Computed values

crystal, system, theory, remark, result
clean m-HfO2(-111), "C atom (bonded to 3 H and Si; one of 3 alike) of intact adsorbed SiMe3(OMe), adsorption density 0.76 nm⁻²", r²SCAN+rVV10, -, bond length C-H 1.09 Å; bond length C-Si 1.86 Å; height above the adsorbate-free surface's top heavy atom 3.7 Å
alpha-cristobalite SiO2 (101) surface carrying 4.9 × 10¹⁴ single silanols/cm², "band of the torsion of OH bonded to Si (the higher in wavenumber of 2 such; one mode per cell) at the reacting site after the step Hf-O-H* + GaMe3 → Hf-O-GaMe2* + CH4 (earlier: HfCl4 binds at O-H and loses Cl as HCl, then H2O replaces the grafted group's Cl with OH, releasing HCl (three times)), computational cell 1.6 nm² in area", DFT-PBEsol, such values missed their lab check in r2SCAN+rVV10; the product may have lower forms, harmonic wavenumber 919 cm-1